First-principles data

crystal, space group, case, theory, remark, result
β-Si3N4(0001) with 6.0 NH2/nm² and 6.0 NH/nm², -, "band of the wag of NH2 bonded to N (one mode per cell) at the reacting site after the step N-MoF5* + N2H4 → N-MoF4(NHNH2)* + HF (earlier: MoF6 binds at N-H and loses F as HF; one surface proton had also moved), 1.5 nm² cell", r2SCAN+rVV10, not checked against measurements; the product may have lower forms, "infrared intensity (per cell, field normal to the surface) 240 km/mol"
amorphous Ga2O3 (a-Ga2O3), -, "O atom (bonded to 3 Ga; 3.53 Å from the defect) at interstitial H (charge -1; as H on metal; nearest metals Ga at 1.6 Å, Ga at 2.8 Å, Ga at 2.9 Å, Ga at 3.0 Å and Ga at 3.2 Å)", r2SCAN meta-GGA, "not checked against measurements; a learned potential made the glass; usually not the lowest form at this charge; without the cell's charged background, about 0.2 eV higher per unit of positive charge; with the core hole its sign may differ", initial-state O 1s binding-energy shift (relative to its element's mean in the defect-free film) 0.34 eV; initial-state O 1s binding-energy shift (relative to the same atom without the defect) -0.13 eV
cubic nickel disilicide, "Fm-3m, #225", "W randomly substituted for Ni, 12.1 per 100 lattice sites, or 36% of the Ni sites, atoms at rest, averaged over directions", PBEsol + Kubo-Greenwood, "many defects may have changed form on relaxing; a cell changed shape, which a film might not allow; not fully relaxed", residual resistivity 215 μΩ cm; residual resistivity per defect concentration 18 μΩ cm per % of sites
H interstitial in amorphous Ga-Zn-O (Ga:Zn = 5:1), -, mean over samples, HISS + transition-state theory with r2SCAN prefactors, "a learned potential made the glass; the activation energy is too high, to judge by measurements", "log10 of the defect's diffusivity in cm²/s (charge +1, at 100 °C) -20.5"